First-principles data

Task: estimate the r2SCAN result for the point defect Rh$_{Co}$ (6-fold site) in Nb$_3$Mn$_2$Co$_7$ (C2/m) (1 in every 21 substituted).
Answer: lattice constant a 8.343 Å, lattice constant b 4.816 Å, lattice constant c 8.330 Å, mean distance from the doped site to its 6 nearest neighbours 2.422 Å and change in volume per atom 0.992 %